We ran B3LYP-D4/C-PCM with no outer waters on the neutral complex [Ga(C2H4NO2)3] in water (octahedral, singlet, ligand bound by 3 amine N and 3 carboxyl O; ligand, in any protonation state: glycinate) and found that its bond distance from gallium to the nearest carboxyl oxygen of the ligand is 1.994 Å, its longest bond distance between Ga and a carboxyl O of the ligand is 2.000 Å, its r_min(Ga–N_amine) is 2.076 Å and its longest bond from Ga to a ligand amine N is 2.092 Å.